Calculations on Sr2TeI2 (P-3m1) (+2% biaxial strain in the (0001) plane) with vdW-DF-cx yield a computed E_gap of 2.95 eV. Calculations on rhombohedral Na1 Rh1 Te2 (R-3m, no. 166) with GW (G0W0@HSE06) yield a computed E_gap of 1.27 eV. With HISS+SOC, we obtain for monoclinic C4 Hf2 Ta1 V3 (C2, no. 5) a computed E_gap of 0.00 eV. With DFT-LDA, we obtain for orthorhombic Cu2 Pb1 Te3 (Imm2, no. 44) (with the lattice vectors of Cu2SnTe3) a computed E_gap of 0.00 eV.